Calculated properties

When AlP (F-43m) with O on 3.12% of the P sites (7.6×10²⁰ cm⁻³) (periodic array of neutral dopants, at the undoped r2SCAN lattice, site symmetry 3m, no spin-orbit coupling) is calculated with HSE06 on r²SCAN geometries (remark: not checked against measurements), the share of the conduction band edge on O is 1.4 % and the spin splitting of the conduction band edge (minority minus majority) is -0.097 eV.
When O-doped AlSb (F-43m, 2.7×10²⁰ cm⁻³, 1.56% of Sb sites substituted) (neutral-dopant supercell, cell held at the pristine r2SCAN+rVV10 lattice, point symmetry 3m at the site, spin-orbit coupling omitted) is calculated with LAK on r²SCAN geometries (remark: not checked against measurements), the share of the conduction band edge on O is 0.2 % and the spin splitting of the conduction band edge (minority minus majority) is 0.012 eV.